Computed values

Crystal; Symmetry; Case; Theory; Remark; Result; experiment
ordered Ba0.5Sr0.5O; P-6m2, hexagonal; -; HSEsol; -; V/N 18 Å^3/atom; -
Ba2OsO5; P4/mmm, tetragonal; -; DFT-r2SCAN; -; calculated E_gap 0.1 eV; -
Sn3BrCl5; Amm2, orthorhombic; -; DFT-HSE06; -; calculated E_gap 3.4 eV; -
FeGa2Se4; I-4; -; DFT-r2SCAN; -; magnetic moment 0.0 μB per atom; -
ScVSi; P4/nmm, tetragonal; -; DFT-PBE; -; "mass density 4.12 g/cm^3; atomization energy per atom 5.33 eV per atom; DOS at the Fermi level 0.85 per eV per atom"; -
ErRh3Ir3Ge4; P-6m2; -; DFT-r2SCAN; -; V/N 15 Å^3/atom; -
LiLuMo2O8; I-4; -; DFT-HSE06; -; calculated E_gap 4.4 eV; LiLuMo2O8 (scheelite-type, I41/a): band gap = 3.58 eV
AgPS3; C2/m, monoclinic; -; r²SCAN+rVV10; -; magnetic moment 0.0 μB per atom; -
NaHg2O2I; P6222; -; PBEsol, quasi-harmonic to first order; -; "direction-averaged linear CTE at 300 K from PBEsol 22.0 ppm/°C; GGA-PBEsol mean Grüneisen coefficient at 300 K 1.24"; -
chalcopyrite AgGaS2; I-42d; -; DFT-r2SCAN; -; "mass density 4.66 g/cm^3; E_compound − E_competing phases -80 meV per atom"; density = 4.72 g/cm³ (chalcopyrite, X-ray)
TiO2; C2; -; DFT-HSE06; -; calculated E_gap 4.3 eV; TiO2 (phase not stated): band gap = 3.2 eV
MgCoB; P4/nmm, tetragonal; -; DFT-PBEsol; -; magnetic moment 0.0 μB per atom; -
ScCo3B2; P6/mmm; -; DFT-r2SCAN; -; "modulus of rigidity 144.2 GPa; E-modulus 358 GPa"; -
Si5N2S2Cl10; P1, triclinic; -; r²SCAN+D4; -; heat of formation -1.3 eV per atom; -
zircon-type PrVO4; -; element: Li; DFT-r2SCAN; 4f levels left out; "mean binding energy of lithium in the interstices 1.26 eV per atom; average Li intercalation voltage 1.26 V; volume increase of the Li-filled structure relative to the unfilled host 4.0 %; number of Li atoms inserted per formula unit 1; ΔE vs. competing phases (Li-filled host) 54 meV per atom"; -
FrAtBr; P4mm, tetragonal; -; DFT-r2SCAN; -; heat of formation -1.3 eV per atom; -